Computed values

* CuCoZr4(100) (space group I422, tetragonal): r²SCAN specific surface energy 1.8 J/m^2
* Mn2Te3O8 (space group C2/c), (110) surface: r2SCAN+U specific surface energy 0.4 J/m^2
* CrO2(101) (space group Pnma, orthorhombic): r²SCAN specific surface energy 0.8 J/m^2
* ReW3(211) (space group Pm-3n, cubic): r²SCAN specific surface energy 3.7 J/m^2
* GaAuSr(201) (space group P213, cubic): r2SCAN+rVV10 specific surface energy 0.9 J/m^2
* BiAl27P26(110) (space group F-43m, cubic): r²SCAN specific surface energy 1.0 J/m^2
* TiMnLa2O6(10-1) (space group P21/c, monoclinic): r²SCAN specific surface energy 1.2 J/m^2
* LiBaAs (space group P-6m2), (11-22) surface: r2SCAN+rVV10 specific surface energy 0.7 J/m^2
* Ga4Fe3V9(212) (space group Pm, monoclinic): r²SCAN specific surface energy 2.2 J/m^2
* InSbTe3 (space group R3m), (01-18) surface: r²SCAN specific surface energy 0.2 J/m^2
* A15 Nb3Te(221): r2SCAN+rVV10 specific surface energy 2.1 J/m^2
* Nb3ScNa6Si6O24(10-1) (space group P1, triclinic): r²SCAN (remark: may be polar) specific surface energy 1.4 J/m^2
* CsK2 (space group Fd-3m), (100) surface: RPBE specific surface energy 0.1 J/m^2
* Zn2Y3Li(01-12) (space group P-3m1, trigonal): r²SCAN specific surface energy 1.1 J/m^2
* Zr3InN2(10-12) (space group P63/mmc, hexagonal): GGA-PBEsol specific surface energy 1.7 J/m^2
* NbPtGe (space group Pnma), (210) surface: r²SCAN specific surface energy 1.5 J/m^2